Simulation summary

NiPt5GeSi2 (Amm2); PBEsol+DMFT; largest lasting moment of a d shell in the paramagnet 0.091 μB; largest instantaneous moment of a d shell 0.974 μB; mass enhancement of the quasiparticles 1.202
Co4RhTa (F-43m); PBEsol+DMFT; largest lasting moment of a d shell in the paramagnet 0.588 μB; largest instantaneous moment of a d shell 1.547 μB
ZnPt2RhO6 (Cmmm); PBEsol+DMFT; largest lasting moment of a d shell in the paramagnet 0.219 μB; largest instantaneous moment of a d shell 1.229 μB
delta′-NbN (P63/mmc); PBEsol+DMFT; largest lasting moment of a d shell in the paramagnet 0.046 μB; largest instantaneous moment of a d shell 1.590 μB; mass enhancement of the quasiparticles 1.102
MnN (Fm-3m), Br substituting for N (Br_N), site fraction 1/16; PBEsol+DMFT (remark: not the ground state); largest lasting moment of a d shell in the paramagnet 3.516 μB; largest instantaneous moment of a d shell 3.726 μB
ordered Ir3In0.5Al0.5 (P4/mmm), Co substituting for Ir (Co_Ir) (next to 4 In and 8 Ir), site fraction 1/24; PBEsol+DMFT; largest lasting moment of a d shell in the paramagnet 0.889 μB; largest instantaneous moment of a d shell 1.641 μB
Co3Rh3W2 (P-6m2); PBEsol+DMFT; largest lasting moment of a d shell in the paramagnet 0.322 μB; largest instantaneous moment of a d shell 1.501 μB
Mn5FeCo6 (Cmmm), (010) surface, 6.0 Å film; PBEsol+DMFT; largest lasting moment of a d shell in the paramagnet 3.656 μB; largest instantaneous moment of a d shell 3.789 μB
akimotoite (MgSiO3), Ti substituting for Si (Ti_Si), site fraction 1/14; PBEsol+DMFT; largest lasting moment of a d shell in the paramagnet 0.000 μB; largest instantaneous moment of a d shell 1.158 μB
VNaCs2F6 (R-3m), neutral vanadium-site vacancy (v_V) (site 2 of 2), 40-atom simulation cell; PBEsol+DMFT; largest lasting moment of a d shell in the paramagnet 1.952 μB; largest instantaneous moment of a d shell 2.109 μB
VWO4 (I41md); PBEsol+DMFT; largest lasting moment of a d shell in the paramagnet 0.433 μB; largest instantaneous moment of a d shell 1.601 μB
MoCrAs2 (Pmc21), (110)-oriented surface, film thickness 8.7 Å; PBEsol+DMFT; largest lasting moment of a d shell in the paramagnet 1.831 μB; largest instantaneous moment of a d shell 2.617 μB
BaH2Ni3V2O10 (R-3m), Fe substituting for Ni (Fe_Ni), site fraction 1/6; PBEsol+DMFT (remark: not the ground state); largest lasting moment of a d shell in the paramagnet 3.767 μB; largest instantaneous moment of a d shell 3.799 μB
B2 MnNi (Pm-3m); PBEsol+DMFT; largest lasting moment of a d shell in the paramagnet 3.639 μB; largest instantaneous moment of a d shell 3.771 μB
Al3Pd2Co (P4/mmm), Fe substituting for Co (Fe_Co), site fraction 1/4; PBEsol+DMFT; largest lasting moment of a d shell in the paramagnet 0.327 μB; largest instantaneous moment of a d shell 1.653 μB
χ-Co3W; PBEsol+DMFT; largest lasting moment of a d shell in the paramagnet 0.208 μB; largest instantaneous moment of a d shell 1.454 μB
CoRb2I4 (P21/m); PBEsol+DMFT; largest lasting moment of a d shell in the paramagnet 2.901 μB; largest instantaneous moment of a d shell 2.921 μB
VSi2 (I4/mmm), Sn substituting for Si (Sn_Si), site fraction 1/18; PBEsol+DMFT; largest lasting moment of a d shell in the paramagnet 0.177 μB; largest instantaneous moment of a d shell 1.843 μB
NbTiY2Si2 (P-4m2), neutral Ti antisite on the Nb site (Ti_Nb), 24-atom simulation cell; PBEsol+DMFT; largest lasting moment of a d shell in the paramagnet 0.394 μB; largest instantaneous moment of a d shell 1.755 μB
NiIrCaP2 (I-4m2), (100)-oriented surface, film thickness 5.9 Å; PBEsol+DMFT; largest lasting moment of a d shell in the paramagnet 0.082 μB; largest instantaneous moment of a d shell 0.975 μB; mass enhancement of the quasiparticles 1.104
Nb2Ta4HfC7 (C2/m), neutral Ta antisite on the Nb site (Ta_Nb), 28-atom simulation cell; PBEsol+DMFT; largest lasting moment of a d shell in the paramagnet 0.085 μB; largest instantaneous moment of a d shell 1.659 μB
orthorhombic TiLaO3, P substituting for O (P_O) (4-fold site), site fraction 1/24; PBEsol+DMFT; largest lasting moment of a d shell in the paramagnet 0.465 μB; largest instantaneous moment of a d shell 1.366 μB
FeAs4 (C2/m), (001)-oriented surface, film thickness 4.6 Å; PBEsol+DMFT; largest lasting moment of a d shell in the paramagnet 0.618 μB; largest instantaneous moment of a d shell 1.726 μB; mass enhancement of the quasiparticles 1.617
orthorhombic CuGeO3 (Pmma), Zn substituting for Ge (Zn_Ge), site fraction 1/8; PBEsol+DMFT (remark: not the ground state); largest lasting moment of a d shell in the paramagnet 0.958 μB; largest instantaneous moment of a d shell 0.996 μB
GaZnNb (P4/nmm); PBEsol+DMFT; largest lasting moment of a d shell in the paramagnet 0.070 μB; largest instantaneous moment of a d shell 1.750 μB; mass enhancement of the quasiparticles 1.107
Al4IrFe3 (P4/mmm); PBEsol+DMFT; largest lasting moment of a d shell in the paramagnet 0.658 μB; largest instantaneous moment of a d shell 1.744 μB; mass enhancement of the quasiparticles 1.680
WCoGe (P31m), Sn substituting for Ge (9-fold site), 1 in 9; PBEsol+DMFT; largest lasting moment of a d shell in the paramagnet 0.329 μB; largest instantaneous moment of a d shell 1.438 μB
Ni4FeMn5 (P4/m); PBEsol+DMFT; largest lasting moment of a d shell in the paramagnet 3.620 μB; largest instantaneous moment of a d shell 3.757 μB
PbNbO3 (Pm-3m), neutral Nb vacancy, 40-atom cell; PBEsol+DMFT; largest lasting moment of a d shell in the paramagnet 0.189 μB; largest instantaneous moment of a d shell 1.422 μB
Pd2Co (C2/m), (100)-oriented surface, film thickness 9.7 Å; PBEsol+DMFT; largest lasting moment of a d shell in the paramagnet 1.897 μB; largest instantaneous moment of a d shell 2.011 μB
ZrTi2CrN4 (R3m); PBEsol+DMFT; largest lasting moment of a d shell in the paramagnet 1.908 μB; largest instantaneous moment of a d shell 2.444 μB
Ba2YPdO6 (Fm-3m); PBEsol+DMFT; largest lasting moment of a d shell in the paramagnet 0.351 μB; largest instantaneous moment of a d shell 1.272 μB